Q: What does DFT (PBEsol) give for an As(i)^{0} center in Ga2In2P3As (Fmm2, #42) (32-atom cell) (remark: doubtful: the moment doesn't fit the electron count, so bands are partly filled on this k-mesh)?
A: The net spin magnetic moment per cell is 0.556 μ_B and the max. atomic spin moment ms is 0.094 μ_B.

Q: What does DFT (r2SCAN) give for a Cu(Zn) center (site 1 of 2) in ZnHgCdSe3 (P3m1, #156) (1 in 6)?
A: The a is 4.226 Å, the unit cell dimension c is 20.84 Å, the mean distance between the dopant and its 4 nearest neighbours is 2.481 Å and the per-atom volume change ΔV/V0 is -0.712 %.

Q: What does hybrid DFT (HSE06) give for the (101) surface of Rb2PoCl6 (I4/m) (17.9 Å film)?
A: The ionization energy is 7.4 eV.

Q: What does r2SCAN+rVV10 give for In5Cu10B5AsS19 (P1, #1)?
A: The computed largest energy gap near the Fermi level is 1.216 eV and the computed E_LUMO − E_HOMO is 0.049 eV.

Q: What does HSE12s give for neutral antisite vanadium on the Ta sublattice in AlVTa (Imma, #74) (36-atom cell)?
A: The electronic density of states near the Fermi level (within about 0.4 eV) is 0.600 states/eV per atom.

Task: estimate the DFT (PBEsol) result for a neutral P vacancy in HfRh6SiP3 (P-6) (33-atom cell, from the pure elements).
Answer: defect formation energy 3.0 eV

Q: What does DFT (r2SCAN) give for the (100) surface of Pt3Au2Cu4 (C2/m) (12.0 Å film)?
A: The WF is 4.8 eV.

Task: estimate the DFT (PBEsol) result for rutile MoO2 (P42/mnm).
Answer: ΔHf -1.8 eV/atom
When it is measured, the formation enthalpy is -130 kcal/mol (tetragonal, TiO2 type, 298 K).

Task: estimate the DFT (r2SCAN) result for Pd substituting for Ni in Co2NiCuAl4 (P4mm) (1 in 4).
Answer: substitutional energy -0.2 eV

Task: estimate the hybrid DFT (HSE06) result for a Fe(Co) center in Co8RhS8 (I4/mmm, #139) (1 in 16) (remark: doubtful: the cell isn't fully relaxed).
Answer: electronic density of states near the Fermi level (within about 0.4 eV) 0.312 states/eV per atom

Q: What does TM give for a Hf(Sr) center (site 2 of 2) in Al2TaSr3O9 (P-3m1, #164) (1 in 9) (remark: doubtful: it includes the strain energy of another functional's geometry)?
A: The substitutional energy is -2.6 eV.

Q: What does DFT (r2SCAN) give for MnWTa2 (P4/mmm, #123)?
A: The ΔHf is -0.1 eV/atom.